| formula | symmetry | method | result |
|---|---|---|---|
| MgZnSbN3 | P21, no. 4 | r²SCAN+rVV10 | formation enthalpy -0.30 eV per atom |
| CsInO2 | I-42d | DD-r²SCANH with spin-orbit coupling | computed band gap 4.68 eV |
| radium aluminum nitride Ra3Al2N4 | Pnna, no. 52 | PBEsol | net magnetic moment μ 0.00 μB/atom |
| calcium magnesium bromide CaMgBr4 | R-3m, no. 166 | DD-r²SCANH with spin-orbit coupling | minimum direct energy gap less the fundamental gap with the dielectric-dependent hybrid DD-r²SCANH 0.00 eV |
| Hg3Te2I2 | I212121, no. 24 | r²SCAN+rVV10 | formation enthalpy -0.29 eV per atom |
| sodium barium iridium hydride NaBaIrH6 | F-43m, no. 216 | r²SCAN, of the electrons alone, at long wavelengths | refraction index 1.864; n_max − n_min 0.000 |
| Lu-Y-Cu compound Lu5YCu4 | P4/m, no. 83 | r2SCAN | volumetric mass density 9.28 g/cc; ΔE vs. competing phases 68 meV per atom; energy of cohesion 4.29 eV per atom; N(EF) 1.18 per eV per atom |
| SmSI-type hafnium nitride chloride | - | a calculation of effective masses (r²SCAN on HSE06+D3's structure, without spin-orbit coupling) | average hole effective mass 1.06 mₑ; electron effective mass for density of states calculations 3.17 mₑ; electron effective mass in the lightest direction 0.59 mₑ; interband spacing to the next-higher band at the electron band edge 1.27 eV; hole DOS mass 1.04 mₑ; hole effective mass in the lightest direction 0.77 mₑ |
| Li2Ge3ON4 | Cm, no. 8 | r2SCAN | volumetric mass density 4.64 g/cc; ΔE vs. competing phases 35 meV per atom; energy of cohesion 4.44 eV per atom |
| lanthanum titanium tantalum oxide LaTiTaO6 | P312, no. 149 | r2SCAN | net magnetic moment μ 0.00 μB/atom |
| KC4N3 (potassium tricyanomethanide) | R32, no. 155 | the Bethe-Salpeter equation (on r²SCAN's bands) | S1 exciton binding energy (BSE) 3.427 eV; energy separation from S1 to the first bright excitonic state 1828 meV; total oscillator strength density of the lowest-lying bright exciton 5.74 per nm³; first bright exciton's oscillator strength in its most strongly absorbed polarisation 8.6 per nm³; singlet–triplet exchange splitting of the lowest exciton 266.3 meV |
| rubidium barium bismuth oxide RbBa3Bi4O12 | R-3c, no. 167 | r2SCAN | ratio of the second-largest to the largest principal plasma energy 0.93; ⟨ε2^inter⟩ (λ = 800–2500 nm) 1.1; spectrally averaged (700–1350 nm) volume-normalised absorption of a small nanosphere in water 39.5 μm² per μm³; spectrally averaged (400–700 nm) volume-normalised absorption of a small nanosphere in water 8.0 μm² per μm³ |
| LaCuSb2 | P4/nmm | phonons alone in r²SCAN, at 300 K | electron mean free path λ at room temperature (r2SCAN) 5.4 nm |
| D022 Pd3Tl | - | r2SCAN | volumetric mass density 13.16 g/cc; ΔE vs. competing phases 6 meV per atom; energy of cohesion 3.84 eV per atom; N(EF) 0.33 per eV per atom |
| Ca-Ni-Al compound CaNiAl2 | Cmcm, no. 63 | PBEsol | volumetric mass density 3.50 g/cc; N(EF) 0.46 per eV per atom |
| SrSbO2Br | Cmcm | HSE06 | ε∞ 3.91; frequency of the lowest-lying optic mode at the zone centre 73 1/cm; highest zone-centre phonon wavenumber with the longitudinal-optical (LO) correction 635 1/cm |